Computed values

amorphous In-Ga oxide (In:Ga = 1:5), Ga atom (bonded to 5 O; 2.43 Å from the defect) at interstitial H (charge -1; as a hydroxyl; nearest metals Ga at 2.4 Å, In at 2.6 Å, Ga at 2.6 Å, Ga at 2.9 Å and In at 3.2 Å); LAK on r2SCAN geometries (remark: such values missed their lab check; a learned potential made the glass; metals trap two of the electrons, and in HSE06 such forms are almost never as stable as charge +1; includes a lasting rearrangement of the glass); ⁷¹Ga NMR quadrupolar coupling parameter C_Q: 12.1 MHz
amorphous Ga-Zn oxide (Ga:Zn = 5:1), Ga atom (bonded to 4 O; 3.71 Å from the defect) at an O vacancy (charge 0; the missing O was bonded to 3 Ga and 1 Zn; nearest metals Ga at 1.6 Å, Ga at 1.8 Å, Ga at 2.1 Å, Zn at 2.7 Å and Ga at 3.5 Å); r²SCAN (remark: such values missed their lab check; a learned potential made the glass); ⁷¹Ga NMR quadrupolar coupling parameter C_Q: -31.8 MHz; quadrupolar asymmetry: 0.51
amorphous Ga$_2$O$_3$, Ga atom (bonded to 4 O; 3.43 Å from the defect) (the higher in coupling of 2 such) at an O vacancy with one H 2.4 Å away (charge -1; as H on metal; the missing O was bonded to 4 Ga; the metals nearest to the vacant site are Ga at 1.2 Å, Ga at 1.5 Å, Ga at 3.2 Å, Ga at 3.4 Å and Ga at 3.4 Å); r²SCAN (remark: such values missed their lab check; a learned potential made the glass; metals trap two of the electrons); ⁷¹Ga NMR quadrupolar coupling parameter C_Q: 9.6 MHz; quadrupolar asymmetry: 0.45
amorphous oxide with a metal composition of In:Ga:Zn = 1:4:1, Ga atom (bonded to 4 O; 3.30 Å from the defect) at interstitial H (charge -1; as a hydroxyl; nearest metals Ga at 2.4 Å, In at 2.4 Å, Ga at 2.5 Å, Zn at 2.6 Å and Ga at 2.7 Å); LAK on r2SCAN geometries (remark: such values missed their lab check; a learned potential made the glass; metals trap two of the electrons, and in HSE06 such forms are almost never as stable as charge +1; the sign means little, as η is near 1); ⁷¹Ga NMR quadrupolar coupling parameter C_Q: -14.0 MHz